Computed values

MgNiSb (Pnma) by r2SCAN+rVV10 → energy of formation -0.39 eV/atom